CaRh5Sb2 in Immm by DFT-r2SCAN → magnitude of the Sb quadrupole coupling constant 165 MHz, highest zero-field quadrupole resonance frequency of the Sb nuclei 46.1 MHz
Ba5In2Sb in I4/mcm by DFT-r2SCAN → magnitude of the Sb quadrupole coupling constant 41.6 MHz, highest zero-field quadrupole resonance frequency of the Sb nuclei 12.5 MHz
Hf2GaSb3 in P-4m2 by DFT-r2SCAN → magnitude of the Ga quadrupole coupling constant 45.4 MHz, highest zero-field quadrupole resonance frequency of the Ga nuclei 22.7 MHz
MgZr3NiIr2Al2 in Amm2 by DFT-r2SCAN → magnitude of the Ni quadrupole coupling constant 9.80 MHz, highest zero-field quadrupole resonance frequency of the Ni nuclei 5.10 MHz, aluminum electric field gradient (Vzz) 0.80 ×10²¹ V/m², Al quadrupolar asymmetry parameter ηQ 0.36, magnitude of the Al quadrupole coupling constant 2.84 MHz, highest zero-field quadrupole resonance frequency of the Al nuclei 0.830 MHz
Sc2Pd2Ga in Immm by DFT-r2SCAN → magnitude of the Pd quadrupole coupling constant 249 MHz, highest zero-field quadrupole resonance frequency of the Pd nuclei 74.2 MHz, gallium electric field gradient (Vzz) 8.04 ×10²¹ V/m², Ga quadrupolar asymmetry parameter ηQ 0.76, magnitude of the Ga quadrupole coupling constant 33.2 MHz, highest zero-field quadrupole resonance frequency of the Ga nuclei 18.1 MHz
Cs2NaTlSb2 in Ibam by r²SCAN+rVV10 → magnitude of the Sb quadrupole coupling constant 374 MHz, highest zero-field quadrupole resonance frequency of the Sb nuclei 112 MHz
LaSc2Ir2 in I4/mmm by DFT-r2SCAN → magnitude of the Sc quadrupole coupling constant 6.67 MHz, highest zero-field quadrupole resonance frequency of the Sc nuclei 1.43 MHz
NiMnPdS4 in Imma by DFT-r2SCAN → magnitude of the Mn quadrupole coupling constant 17.0 MHz, highest zero-field quadrupole resonance frequency of the Mn nuclei 5.11 MHz
BaCaAg4In2 in R-3m by DFT-r2SCAN → magnitude of the Ca quadrupole coupling constant 1.10 MHz, highest zero-field quadrupole resonance frequency of the Ca nuclei 0.235 MHz, indium electric field gradient (Vzz) 12.0 ×10²¹ V/m², In quadrupolar asymmetry parameter ηQ 0.00, magnitude of the In quadrupole coupling constant 224 MHz, highest zero-field quadrupole resonance frequency of the In nuclei 37.3 MHz
Sc2HfN3 in P-3m1 by DFT-r2SCAN → magnitude of the Hf quadrupole coupling constant 36.1 MHz, highest zero-field quadrupole resonance frequency of the Hf nuclei 7.74 MHz
SrIrPdSn2 in P4/nmm by DFT-r2SCAN → magnitude of the Pd quadrupole coupling constant 127 MHz, highest zero-field quadrupole resonance frequency of the Pd nuclei 38.0 MHz
ScMg2Pt9 in P4/mmm by DFT-r2SCAN → magnitude of the Mg quadrupole coupling constant 0.271 MHz, highest zero-field quadrupole resonance frequency of the Mg nuclei 0.081 MHz
Ca2Ni4ZnP3 in P-4m2 by DFT-r2SCAN → magnitude of the Zn quadrupole coupling constant 0.490 MHz, highest zero-field quadrupole resonance frequency of the Zn nuclei 0.147 MHz
Ni3Cu2Al in P-3m1 by DFT-r2SCAN → magnitude of the Al quadrupole coupling constant 1.61 MHz, highest zero-field quadrupole resonance frequency of the Al nuclei 0.482 MHz
K2Ag2HfTe4 in C222 by r²SCAN+rVV10 → magnitude of the Hf quadrupole coupling constant 105 MHz, highest zero-field quadrupole resonance frequency of the Hf nuclei 22.2 MHz, tellurium electric field gradient (Vzz) 15.0 ×10²¹ V/m², Te quadrupolar asymmetry parameter ηQ 0.84
Zr5Bi3S in P63/mcm by DFT-r2SCAN → magnitude of the S quadrupole coupling constant 3.76 MHz, highest zero-field quadrupole resonance frequency of the S nuclei 1.88 MHz